DFT results

At the rev-vdW-DF2 level, the band of the rock of CH3 bonded to C (mixed with the rock of CH3 bonded to N; the higher in wavenumber of 2 such; 2 modes per cell) at the reacting site after the step N-H* + Hf(NEtMe)4 → N-Hf(NEtMe)3* + HNEtMe on (10-10) surface of AlN with one NH2 group bonded to each outermost aluminum and one hydrogen atom to each outermost nitrogen (A_cell = 0.9 nm²) (remark: the product may have lower forms) shows an ω_harm (intensity-weighted mean) of 1060 1/cm.
At the r2SCAN+rVV10 level, wurtzite BeO with Mg on 4.17% of the cation sites (stress-free, one quasi-random Be46Mg2O48 cell, uniform polarization reversal through the layered hexagonal structure) (remark: this method missed its lab check; real films switch at far lower fields) shows an ideal coercive field from the steepest point of the switching energy profile, forward of 50.0 MV/cm and an intrinsic coercive field from the maximum slope of the switching path, backward of 50.3 MV/cm.
At the TASK level, a regular Si atom (as a self-trapping site) near the interface of amorphous HfO2 on amorphous SiO2 (2.9 Å into the amorphous SiO2 from interface 1, at a site bonded to 4 O) (remark: one site in one model; one charge is only metastable; the same calculation in HSE06 missed its lab check) shows a 0/-1 trap level above the valence band edge of amorphous HfO2 of 5.97 eV.
At the ωB97M-V/SMD//B3LYP-D4 level, the aqueous cleavage of the Si-O bond of SiF3-OZr(OH)3 (a cluster model of a silicate of Zr) by F⁻ (3 further explicit waters, etchant at 1 mol/L, associative path) (remark: this method missed its lab check; includes the metal's uptake of water; the metal may hold too few waters; forms with a further bridge, which can be much lower, were left out) shows an electronic energy of adduct INT3 minus the sum of the electronic energies of the isolated reactants of -152.0 kJ mol⁻¹, an electronic energy of TS4 (Si–O bond cleavage) relative to the separated reactants of -109.4 kJ mol⁻¹ and a product complex (PC) electronic energy relative to infinitely separated reactants of -122.3 kJ mol⁻¹.
At the r2SCAN+rVV10 level, tetragonal (P42/nmc) HfO2 with Y on 6.25% of the cation sites, Ce on 3.12% of the cation sites and compensating vacancies on 1.56% of the O sites (stress-free, one quasi-random Hf29Y2CeO63 cell) (remark: not checked against measurements; the tetragonal cell is distorted, and is tetragonal only on average) shows a VRH bulk modulus of 165 GPa and a shear modulus G (VRH) of 59 GPa.
At the HSE06 on r2SCAN geometries level, C-site Si in the core of the 90° C-core Shockley partial in SiC (F-43m) (Burgers vector 1/6⟨112⟩, line along ⟨110⟩, glide plane (111), core structure: glide set, with the double-period reconstruction, one defect per 12.3 Å of line) (remark: not checked against measurements) shows a thermodynamically stable defect charge state at the core, midgap Fermi level of 0.00 e, a lowest-formation-energy charge state in the bulk crystal, EF at midgap of 0.00 e, a Fermi level above the bulk VBM at which the defect at the core changes between charge states +2 and +1 of 0.75 eV, a Fermi level above the bulk VBM at which the defect at the core changes between charge states +1 and 0 of 0.78 eV and a +1/0 charge-state transition energy in the bulk crystal, away from the dislocation, referenced to the bulk valence band edge of 0.32 eV.
According to r2SCAN, an O atom (bonded to 4 In; 3.75 Å from the defect) at an O vacancy holding two H (charge 0; as two H on metals; the missing O was bonded to 2 In and 1 Zn; nearest metals Zn at 2.0 Å, In at 2.2 Å, In at 2.5 Å, Zn at 2.7 Å and In at 3.5 Å) in amorphous InZnO_x (In/Zn = 5/1) (remark: not checked against measurements; a learned potential made the glass; includes a lasting rearrangement of the glass; with the core hole its sign may differ) has an initial-state contribution to the O 1s binding energy shift from the average over O atoms in the defect-free film of 0.14 eV and an initial-state contribution to the O 1s binding energy shift, referenced to the same atom with no defect present of 0.19 eV.
At the optB88-vdW on rev-vdW-DF2 geometries level, an ordered monolayer of the thiol C11H25NS (R-SH → RS* + ½ H2, R = 11-aminoundecyl) on bare Ag(111) surface (5.56 × 10¹⁴ molecules/cm², 2 per cell) (remark: not checked against measurements; without the metal adatoms that real thiolates bind) shows a monolayer formation energy per molecule from the uncoated substrate and the vapor (negative values favorable) of -2.05 eV.
According to RPBE//r2SCAN+rVV10, the reaction SiH3* + H* → SiH4(g) (recombinative desorption) at two neighbouring top atoms (In-SiH3 and In-H) on H-precovered InN(0001), reaction site excepted (fractional H surface coverage 0.75, slab supercell with 1.30 nm² surface area per side) (remark: r2SCAN+rVV10 missed its lab check on barriers; its electronic state is in doubt) has an E_act of 1.21 eV and an activation energy of the reverse reaction starting from the adsorbed products of 0.58 eV.
At the ωB97M-V/C-PCM//B3LYP-D4 level, the aqueous cleavage of the Si-N bond of SiF2-NH in the ring SiF2NH(SiH2NH)3 (a cluster model of silicon nitride) by OH⁻ (3 further explicit waters, etchant at 1 mol/L, associative path) (remark: this method missed its lab check; the change with temperature is unreliable; ωB97M-V's Si-N barriers are far below those from measured etch rates) shows a common logarithm of the transition-state theory (TST) rate per bond per second in 1 molar etchant at 80 °C of 4.0.
At the harmonic transition-state theory on r2SCAN+rVV10//rev-vdW-DF2 level, the reaction Cu(P(CH3)3)(Cp)* → Cu(Cp)* + P(CH3)3* on Al-terminated θ-CuAl2(001) precovered with 15.9 Al per nm² (lateral cell area: 1.83 nm²) (remark: the same calculation in rev-vdW-DF2 missed its lab check on clean surfaces' barriers; may be too fast, as any rise to the separated fragments isn't counted) shows a reactive sticking coefficient at 300 °C (log10) of 0.0.
According to rev-vdW-DF2, an ordered monolayer of the alcohol C8H18O (R-OH → RO* + ½ H2, R = octyl) on bare Mo(110) surface (4.09 × 10¹⁴ molecules/cm², 2 per cell) has a N_gauche in the tails of 0 per cell, an average number of bonds anchoring the adsorbate to the surface of 3 per molecule and an average distance from the adsorbate's O to the surface Mo atoms it is bonded to of 2.21 Å.